Q: What does HSE give for the (110) surface of Zn₅AgPt₄ (P4/mmm, No. 123) (film 8.0 angstroms in thickness)?
A: The near-Fermi-level density of states (DOS, window half-width ≈ 0.2 eV) is 0.269 states/eV per atom.

Task: estimate the SevenNet-0 (machine-learned potential) result for Nb₂La₂O₅S₂ (I4/mmm, No. 139).
Answer: bulk modulus B0 114 GPa

Task: estimate the PET-OMAD-S (machine-learned potential) result for Ti3VCN3 (R3m).
Answer: V/N 9.2 Å³/atom

Task: estimate the r²SCAN result for O substituting for C (site 1 of 4) in Ta5Nb3C8 (R-3m) (12.5% O).
Answer: near-Fermi-level density of states (DOS, window half-width ≈ 0.4 eV) 0.335 states/eV per atom

Q: What does GGA-PBEsol give for a Bᵢ (q = 0) center in Rh₆CaGe₃Sb (P-6m2, No. 187) (33-site supercell, all Δμ = 0 relative to the elemental phases)?
A: The defect formation energy is 1.10 eV.

Q: What does HISS give for the (100) surface of Mg2Ag2In (P4/mbm) (11.3 Å film)?
A: The theoretical energy band gap is 0.00 eV.

Task: estimate the r²SCAN result for the (100) surface of Al₂CuNiLa (P4/nmm, No. 129) (film 10.6 angstroms in thickness).
Answer: theoretical energy band gap 0.00 eV

Task: estimate the SOGGA11 result for a Pb_{Ag} center in ZnAgRbSe₂ (C2/m, No. 12) (1 out of 6) (remark: doubtful: it includes the strain energy of another functional's geometry).
Answer: ΔE_sub 1.03 eV